First-principles data

Within DFT (r2SCAN), NiTa3S6 (No. 182) is found to have a net magnetic moment of 0.00 μB/atom.